DFT results

With DFT-PBEsol, we obtain for Cu2BaGeS4 (space group P3_121) (pressure: 3 GPa) a lowest Γ-point phonon frequency excluding acoustic modes (imaginary reported as negative) of 47.46 1/cm. With r2SCAN+D3(BJ), we obtain for BiMgCaBr (space group R-3m) (in the CaMgBiI lattice) a lowest Γ-point phonon frequency excluding acoustic modes (imaginary reported as negative) of 34.87 1/cm.